SnNi4La2P3 in No. 115 was studied in r²SCAN, where its La 5d orbital occupancy per atom equals 2.3, its E_F-referenced center of mass of the occupied La 5d partial DOS equals -3.15 eV, its La 4f orbital occupancy per atom equals 0.2, its E_F-referenced center of mass of the occupied La 4f partial DOS equals -2.01 eV, its Ni 3d orbital occupancy per atom equals 8.9 and its E_F-referenced center of mass of the occupied Ni 3d partial DOS equals -2.05 eV.
Within r²SCAN, Rh8ScCa3 in No. 160 is found to have a Sc 3d orbital occupancy per atom of 1.7, an E_F-referenced center of mass of the occupied Sc 3d partial DOS of -2.04 eV, a Rh 4d orbital occupancy per atom of 8.4 and an E_F-referenced center of mass of the occupied Rh 4d partial DOS of -2.31 eV.
Within r²SCAN+rVV10, Zn2Cd3TeSe4 in No. 44 is found to have a Cd 4d orbital occupancy per atom of 10, a mean energy of the filled cadmium 4d states measured from the valence band edge of -8.45 eV, a Zn 3d orbital occupancy per atom of 10, a mean energy of the filled zinc 3d states measured from the valence band edge of -6.88 eV, a Te 5s orbital occupancy per atom of 1.9 and a mean energy of the filled tellurium 5s states measured from the valence band edge of -10.90 eV.
Within r²SCAN, Rh4La2Ge3As in No. 115 is found to have a Ge 4s orbital occupancy per atom of 1.4, an E_F-referenced center of mass of the occupied Ge 4s partial DOS of -9.18 eV, a Ge 4p orbital occupancy per atom of 2.7, an E_F-referenced center of mass of the occupied Ge 4p partial DOS of -3.42 eV, an As 4s orbital occupancy per atom of 1.5 and an E_F-referenced center of mass of the occupied As 4s partial DOS of -11.84 eV.
C11H12Cl2N2OS in P-1 was studied in r²SCAN+rVV10, where its N 2p orbital occupancy per atom equals 3.7, its mean energy of the filled nitrogen 2p states measured from the valence band edge equals -6.22 eV, its S 3p orbital occupancy per atom equals 4.4, its mean energy of the filled sulfur 3p states measured from the valence band edge equals -1.25 eV, its Cl 3p orbital occupancy per atom equals 5.0 and its mean energy of the filled chlorine 3p states measured from the valence band edge equals -3.44 eV.
Within r²SCAN, AuPtPd in No. 156 is found to have a Pd 4d orbital occupancy per atom of 9.3, an E_F-referenced center of mass of the occupied Pd 4d partial DOS of -2.35 eV, a Pt 5d orbital occupancy per atom of 9.0, an E_F-referenced center of mass of the occupied Pt 5d partial DOS of -2.88 eV, an Au 5d orbital occupancy per atom of 9.7 and an E_F-referenced center of mass of the occupied Au 5d partial DOS of -4.17 eV.
Within r²SCAN+rVV10, CsAsSe2 in No. 61 is found to have a Cs 5p orbital occupancy per atom of 6.0, a mean energy of the filled cesium 5p states measured from the valence band edge of -8.32 eV, an As 4s orbital occupancy per atom of 1.8, a mean energy of the filled arsenic 4s states measured from the valence band edge of -10.70 eV, an As 4p orbital occupancy per atom of 2.9 and a Se 4p orbital occupancy per atom of 4.6.
Within r²SCAN, IrRhLaO6 in No. 163 is found to have a La 5d orbital occupancy per atom of 1.0, a mean energy of the filled lanthanum 5d states measured from the valence band edge of -4.14 eV, a La 4f orbital occupancy per atom of 0.2, a mean energy of the filled lanthanum 4f states measured from the valence band edge of -2.80 eV, a Rh 4d orbital occupancy per atom of 7.0 and a mean energy of the filled rhodium 4d states measured from the valence band edge of -2.84 eV.
Sn3SeS2 in No. 164 was studied in r²SCAN+rVV10, where its Sn 5s orbital occupancy per atom equals 1.9, its E_F-referenced center of mass of the occupied Sn 5s partial DOS equals -6.35 eV, its Sn 5p orbital occupancy per atom equals 1.7, its Se 4p orbital occupancy per atom equals 4.5, its E_F-referenced center of mass of the occupied Se 4p partial DOS equals -3.75 eV and its S 3p orbital occupancy per atom equals 4.6.
Fe7H4P6O24 in No. 2 was studied in r²SCAN+U, where its O 2p orbital occupancy per atom equals 5.1 and its mean energy of the filled oxygen 2p states measured from the valence band edge equals -5.10 eV.
Within r²SCAN, AlY2S in No. 63 is found to have an Y 4d orbital occupancy per atom of 2.1, an E_F-referenced center of mass of the occupied Y 4d partial DOS of -2.54 eV, an Al 3p orbital occupancy per atom of 2.4, an E_F-referenced center of mass of the occupied Al 3p partial DOS of -1.96 eV, a S 3p orbital occupancy per atom of 4.7 and an E_F-referenced center of mass of the occupied S 3p partial DOS of -5.13 eV.
Ba4TiSn3Si12O36 in P312 was studied in r²SCAN, where its Sn 5p orbital occupancy per atom equals 0.9, its mean energy of the filled tin 5p states measured from the valence band edge equals -4.43 eV, its Si 3p orbital occupancy per atom equals 0.9, its mean energy of the filled silicon 3p states measured from the valence band edge equals -4.39 eV, its O 2p orbital occupancy per atom equals 5.2 and its mean energy of the filled oxygen 2p states measured from the valence band edge equals -2.62 eV.